Simulation summary

Calculations on tetragonal SnGeSi2 (I-42d, #122) with r²SCAN yield a density of 4.26 g/cm³, an energy above competing phases of 99 meV/atom and a cohesive energy of 4.02 eV/atom. With r2SCAN+rVV10, we obtain for monoclinic BiInTe (C2/m, #12) a density of 7.06 g/cm³, an energy above competing phases of 25 meV/atom and a cohesive energy of 2.82 eV/atom. With r2SCAN+rVV10, we obtain for rhombohedral Gd2C (R-3m, #166) a density of 7.80 g/cm³, an energy above competing phases of -106 meV/atom, a cohesive energy of 5.77 eV/atom and a states at Fermi level of 0.37 per eV per atom. Calculations on tetragonal MgZn3Te4 (I-42m, #121) with r²SCAN yield a density of 5.08 g/cm³, an energy above competing phases of 13 meV/atom and a cohesive energy of 2.58 eV/atom. With r²SCAN, we obtain for half-Heusler FeTiTe a density of 7.70 g/cm³, an energy above competing phases of 150 meV/atom and a cohesive energy of 4.28 eV/atom. With r2SCAN+rVV10, we obtain for Pb5Te4Se (I4/mmm) a density of 8.13 g/cm³, an energy above competing phases of 15 meV/atom and a cohesive energy of 3.33 eV/atom. With r2SCAN+U, we obtain for tetragonal Sr7Cu8GeO16 (I4mm, #107) a density of 5.64 g/cm³. With r²SCAN, we obtain for AgHg2AlTe4 (I-42m) a density of 6.57 g/cm³, an energy above competing phases of 3 meV/atom and a cohesive energy of 2.37 eV/atom.